monoclinic In-Ga-Sn compound In3GaSn (P21/m); r2SCAN meta-GGA; electrons per atom (filled shells, Ga 4p): 2.0; band centre from the Fermi level (filled shells, Ga 4p): -3.51 eV; electrons per atom (filled shells, Sn 5s): 1.6; band centre from the Fermi level (filled shells, Sn 5s): -6.44 eV; electrons per atom (filled shells, Sn 5p): 2.3; band centre from the Fermi level (filled shells, Sn 5p): -3.09 eV
orthorhombic La-Ni-Ga compound La2NiGa3 (Fmmm); r2SCAN meta-GGA; electrons per atom (filled shells, Ga 4s): 1.1; band centre from the Fermi level (filled shells, Ga 4s): -6.31 eV; electrons per atom (filled shells, Ga 4p): 2.2; band centre from the Fermi level (filled shells, Ga 4p): -2.04 eV
monoclinic C7H11NO7 (P21); r2SCAN+rVV10; electrons per atom (filled shells, N 2p): 3.9; band centre from the valence band top (filled shells, N 2p): -6.58 eV
monoclinic scandium titanium telluride ScTi2Te4 (C2/m); r2SCAN+rVV10; electrons per atom (filled shells, Sc 3d): 1.8; band centre from the Fermi level (filled shells, Sc 3d): -3.09 eV; electrons per atom (filled shells, Ti 3d): 2.9; band centre from the Fermi level (filled shells, Ti 3d): -2.06 eV; electrons per atom (filled shells, Te 5s): 1.8; band centre from the Fermi level (filled shells, Te 5s): -11.88 eV
orthorhombic lithium barium copper nitride Li7Ba2CuN4 (Imm2); r2SCAN meta-GGA; electrons per atom (filled shells, Ba 5p): 5.9; band centre from the valence band top (filled shells, Ba 5p): -12.87 eV; electrons per atom (filled shells, Cu 3d): 9.6; band centre from the valence band top (filled shells, Cu 3d): -2.83 eV; electrons per atom (filled shells, N 2p): 4.8; band centre from the valence band top (filled shells, N 2p): -1.56 eV
hexagonal Yb-Cu compound YbCu2 (P63/mmc); r2SCAN meta-GGA; electrons per atom (filled shells, Yb 5d): 2.2; band centre from the Fermi level (filled shells, Yb 5d): -2.74 eV; electrons per atom (filled shells, Yb 4f): 13.7; band centre from the Fermi level (filled shells, Yb 4f): -0.41 eV; electrons per atom (filled shells, Cu 3d): 9.7; band centre from the Fermi level (filled shells, Cu 3d): -3.15 eV
tetragonal magnesium platinum copper silicide Mg2Pt4CuSi3 (P-4m2); r2SCAN meta-GGA; electrons per atom (filled shells, Pt 5d): 9.1; band centre from the Fermi level (filled shells, Pt 5d): -4.55 eV; electrons per atom (filled shells, Cu 3d): 9.7; band centre from the Fermi level (filled shells, Cu 3d): -2.99 eV; electrons per atom (filled shells, Si 3p): 3.1; band centre from the Fermi level (filled shells, Si 3p): -4.60 eV
HfCu12 (I4/mmm); r2SCAN meta-GGA; electrons per atom (filled shells, Hf 5d): 3.1; band centre from the Fermi level (filled shells, Hf 5d): -2.80 eV; electrons per atom (filled shells, Cu 3d): 9.8; band centre from the Fermi level (filled shells, Cu 3d): -3.20 eV